DFT results

When GeSi2 in P-3m1 (+2.4% uniaxial strain along [1-100]) is calculated with GFN1-xTB (tight binding), the lowest zone-center optical phonon frequency (negative if imaginary) is 60.60 cm⁻¹.
We ran GGA-PBE on wurtzite gallium phosphide in P63mc, No. 186 ((0001) plane strained biaxially by +2%) and found that its lowest zone-center optical phonon frequency (negative if imaginary) is 77.36 cm⁻¹.
We ran SevenNet-0 (machine-learned potential) on K2AuCuO4 in Amm2, No. 38 and found that its lowest zone-center optical phonon frequency (negative if imaginary) is 70.21 cm⁻¹.
We ran PET-OMat-S (machine-learned potential) on FeCo3B4 in Pm, No. 6 and found that its lowest zone-center optical phonon frequency (negative if imaginary) is 184.3 cm⁻¹.
We ran MACE-MPA-0 (machine-learned potential) on BaHf3O6 in P4/mmm, No. 123 and found that its lowest zone-center optical phonon frequency (negative if imaginary) is -229.9 cm⁻¹.
We ran GGA-PBE on Y2SeTe2 in P-6m2, No. 187 (same cell size and shape as Y2STe2) and found that its lowest zone-center optical phonon frequency (negative if imaginary) is -69.85 cm⁻¹, its average high-frequency dielectric constant is 7.722 and its n_avg (long-wavelength limit, mean over directions) is 2.779.
When TaVN2 in P-6m2, No. 187 ((0001) plane strained biaxially by -1%) is calculated with PET-OMAD-S (machine-learned potential), the lowest zone-center optical phonon frequency (negative if imaginary) is 217.1 cm⁻¹.
We ran PBE+D3(BJ) on InSbSe2Te in R3m, No. 160 and found that its lowest zone-center optical phonon frequency (negative if imaginary) is 44.66 cm⁻¹.
When In2AlN3 in P-3m1, No. 164 is calculated with PET-OMAD-S (machine-learned potential), the lowest zone-center optical phonon frequency (negative if imaginary) is 114.0 cm⁻¹.
We ran SevenNet-l3i5 (machine-learned potential) on RbHg2BO3F2 in R32 and found that its lowest zone-center optical phonon frequency (negative if imaginary) is -48.06 cm⁻¹.
When ScSb3Se4Te2 in R3m, No. 160 is calculated with PET-OMat-S+D3(BJ) (machine-learned potential), the lowest zone-center optical phonon frequency (negative if imaginary) is 21.50 cm⁻¹.
When Hg2ClI in I4mm, No. 107 (under uniaxial strain of +3% in the [110] direction, other dimensions fixed) is calculated with rev-vdW-DF2, the lowest zone-center optical phonon frequency (negative if imaginary) is 29.74 cm⁻¹.
When AuMnSn in F-43m, No. 216 is calculated with r²SCAN, the lowest zone-center optical phonon frequency (negative if imaginary) is 145.7 cm⁻¹.
When Sr2InPS6 in Pmm2, No. 25 is calculated with PET-OMat-S (machine-learned potential), the lowest zone-center optical phonon frequency (negative if imaginary) is -204.6 cm⁻¹.
We ran GFN1-xTB (tight binding) on ruthenium dioxide in P42/mnm, No. 136 (under uniaxial strain of -1% in the [001] direction) and found that its lowest zone-center optical phonon frequency (negative if imaginary) is 163.5 cm⁻¹.
When Li3N in P6/mmm is calculated with GGA-PBEsol (remark: doubtful), the lowest zone-center optical phonon frequency (negative if imaginary) is -96.63 cm⁻¹.